Simulation summary

Task: estimate the r2SCAN+D3(BJ)+SOC result for a neutral I interstitial in Au2BrI in Cmme (32-atom cell, from the pure elements) (remark: doubtful: it includes the strain energy of another functional's geometry).
Answer: formation energy 1.14 eV

Q: What does AM05 give for a neutral Te-on-Sb antisite in AuSbTe2 in Cmmm (32-atom cell, from the pure elements) (remark: doubtful: it includes the strain energy of another functional's geometry)?
A: The formation energy is -0.06 eV.

Task: estimate the PET-OMat-S (machine-learned potential) result for a neutral N monovacancy (site 1 of 4) in Ta<sub>3</sub>W<sub>3</sub>C<sub>2</sub>N<sub>4</sub> in P3m1, trigonal (supercell size: 48 atoms, reference: pure elements).
Answer: formation energy 3.07 eV

Task: estimate the PET-OMat-S (machine-learned potential) result for a neutral Rh-on-Cu antisite in Mg4Rh2AuCu in R-3m (32-atom cell, from the pure elements).
Answer: formation energy -0.96 eV

Task: estimate the DFT (r2SCAN) result for a neutral Ca monovacancy in BaCa<sub>2</sub>As<sub>2</sub>O<sub>8</sub> in R-3, rhombohedral (supercell size: 26 atoms, reference: pure elements).
Answer: formation energy 11.01 eV

Task: estimate the PET-OMAD-S (machine-learned potential) result for a neutral Ag monovacancy in Rh<sub>2</sub>AgZn<sub>3</sub> in Cmmm, orthorhombic (supercell size: 24 atoms, reference: pure elements).
Answer: formation energy 0.56 eV

Task: estimate the hybrid DFT (HSE06) result for a neutral Sb monovacancy in Sr<sub>4</sub>Bi<sub>2</sub>Sb in I-42d, tetragonal (supercell size: 28 atoms, reference: pure elements) (remark: doubtful: it includes the strain energy of another functional's geometry).
Answer: formation energy 0.32 eV

Task: estimate the r2SCAN+D3(BJ) result for a neutral Hf monovacancy in ScHfTaO<sub>6</sub> in P4<sub>2</sub>nm, tetragonal (supercell size: 36 atoms, reference: pure elements) (remark: doubtful: it includes the strain energy of another functional's geometry).
Answer: formation energy 17.95 eV

Task: estimate the PET-OMAD-S (machine-learned potential) result for neutral interstitial P in HfZr<sub>3</sub>P<sub>4</sub> in P3m1, trigonal (supercell size: 32 atoms, reference: pure elements).
Answer: formation energy 2.26 eV

Q: What does N12 give for a neutral Ni monovacancy in Zr<sub>4</sub>CoNi in I422, tetragonal (supercell size: 24 atoms, reference: pure elements) (remark: doubtful: it includes the strain energy of another functional's geometry)?
A: The formation energy is 2.09 eV.

Q: What does DFT (PBEsol) give for a neutral Hf monovacancy (site 1 of 3) in Hf<sub>5</sub>In<sub>3</sub> in Cmmm, orthorhombic (indium-rich, 32 atoms/cell)?
A: The formation energy is 1.59 eV.

Task: estimate the MS1 result for a neutral Si vacancy in YAuSi in P-6m2 (36-atom cell, from the pure elements) (remark: doubtful: it includes the strain energy of another functional's geometry).
Answer: formation energy 1.78 eV

Q: What does DFT (r2SCAN) give for a neutral Ti-on-Zn antisite in Ti2Ni9Zn in P4/mmm (48-atom cell, from the pure elements) (remark: doubtful)?
A: The formation energy is -1.28 eV.

Task: estimate the GAM result for a neutral Se monovacancy (site 4 of 4) in Pb<sub>7</sub>SSe<sub>4</sub>Te<sub>2</sub> in I4mm, tetragonal (supercell size: 28 atoms, reference: pure elements) (remark: doubtful: it includes the strain energy of another functional's geometry).
Answer: formation energy 1.50 eV

Q: What does SOGGA11 give for a neutral Li interstitial defect in SnSi<sub>2</sub>N<sub>4</sub> in Cc, monoclinic (supercell size: 28 atoms, reference: pure elements)?
A: The formation energy is 0.68 eV.

Q: What does DFT (PBEsol) give for a neutral Ni antisite on the Zn site in LaNi<sub>4</sub>Zn<sub>2</sub> in I4/mmm, tetragonal (supercell size: 28 atoms, reference: pure elements)?
A: The formation energy is 0.38 eV.

Q: What does DFT (PBEsol) give for a neutral Kr interstitial defect in MgCd<sub>4</sub>SeTe<sub>4</sub> in Cm, monoclinic (supercell size: 30 atoms, reference: pure elements)?
A: The formation energy is 2.48 eV.

Task: estimate the DFT (r2SCAN) result for a neutral Sn monovacancy (site 1 of 2) in Sn<sub>2</sub>F<sub>3</sub>Cl in P2<sub>1</sub>3, cubic (supercell size: 24 atoms, reference: pure elements).
Answer: formation energy 2.53 eV

Q: What does hybrid DFT (HSE06) give for a neutral Al antisite on the Ag site (next to 4 Ag and 6 Al) in YAg<sub>5</sub>Al<sub>7</sub> in C2, monoclinic (supercell size: 26 atoms, reference: pure elements) (remark: doubtful: it includes the strain energy of another functional's geometry)?
A: The formation energy is 0.36 eV.

Q: What does MACE-MPA-0+D3(BJ) (machine-learned potential) give for a neutral H interstitial in Ca2PbI6 in P-31m (27-atom cell, from the pure elements)?
A: The formation energy is 1.52 eV.

Q: What does rMS-RPBEl give for a neutral Ba interstitial in BaSrMg4 in F-43m (24-atom cell, from the pure elements) (remark: doubtful: it includes the strain energy of another functional's geometry)?
A: The formation energy is 2.67 eV.

Q: What does r2SCAN+SOC give for a neutral C monovacancy in LaY<sub>2</sub>AlC in P4/mmm, tetragonal (supercell size: 40 atoms, reference: pure elements)?
A: The formation energy is 1.20 eV.

Q: What does DFT (PBEsol) give for neutral interstitial K in CsK<sub>3</sub>Au<sub>2</sub>Sb<sub>2</sub> in Pm, monoclinic (supercell size: 32 atoms, reference: pure elements) (remark: doubtful)?
A: The formation energy is 1.11 eV.

Task: estimate the SevenNet-l3i5 (machine-learned potential) result for a neutral In antisite on the Rh site in SrRhZnIn in R3m, rhombohedral (supercell size: 32 atoms, reference: pure elements).
Answer: formation energy 0.71 eV

Task: estimate the r2SCAN+D3(BJ) result for a neutral Ta-on-Mo antisite (site 2 of 2) in VMo2TaS8 in P3m1 (36-atom cell, from the pure elements).
Answer: formation energy -0.62 eV

Q: What does DFT (PBEsol) give for a neutral N monovacancy in La<sub>3</sub>N<sub>2</sub>S in P-3m1, trigonal (supercell size: 24 atoms, reference: pure elements)?
A: The formation energy is 3.40 eV.

Q: What does DFT (PBEsol) give for a neutral In monovacancy (site 4 of 6) in In<sub>3</sub>NP<sub>2</sub> in P3m1, trigonal (supercell size: 36 atoms, reference: pure elements)?
A: The formation energy is 3.08 eV.

Task: estimate the DFT (PBEsol) result for a neutral Mg monovacancy in SrMg<sub>2</sub>WN<sub>4</sub> in Pmn2<sub>1</sub>, orthorhombic (supercell size: 32 atoms, reference: pure elements).
Answer: formation energy 5.99 eV

Q: What does PBEsol+D3 give for a neutral In-on-Ga antisite (site 3 of 3) in InGa6As7 in I-4m2 (28-atom cell, from the pure elements) (remark: doubtful: it includes the strain energy of another functional's geometry)?
A: The formation energy is 0.34 eV.

Task: estimate the DFT (r2SCAN) result for a neutral Al monovacancy (site 1 of 2) in Sr<sub>3</sub>Al<sub>2</sub>Hf<sub>3</sub>O<sub>12</sub> in R3, rhombohedral (supercell size: 40 atoms, reference: pure elements).
Answer: formation energy 11.89 eV

Task: estimate the BEEF-vdW result for a neutral Pt vacancy in TiPtNiZn in I-4m2 (32-atom cell, from the pure elements) (remark: doubtful: it includes the strain energy of another functional's geometry).
Answer: formation energy 2.49 eV

Task: estimate the DFT (r2SCAN) result for a neutral Al monovacancy (site 2 of 4) in GaAl<sub>7</sub>P<sub>8</sub> in P-42m, tetragonal (supercell size: 64 atoms, reference: pure elements).
Answer: formation energy 5.43 eV